| crystal | symmetry | case | theory | result |
|---|---|---|---|---|
| NbP | I41md | under 5 GPa pressure | optB88-vdW | softest optical mode frequency at q = 0 (negative if unstable) 178.5 1/cm |
| Zr2NS | P4/mmm | - | MS2 | mean atomic volume 14.9 Å³/atom |
| VAsBr | Cmmm | - | DFT-PBE | DOS within ~0.4 eV of E_F 0.601 states/eV per atom; maximum spin magnetic moment on a single atom 1.683 Bohr magnetons |
| rock-salt HfN | Fm-3m | (001) plane strained biaxially by -1.5% | PET-OMat-S (machine-learned potential) | softest optical mode frequency at q = 0 (negative if unstable) 458.7 1/cm |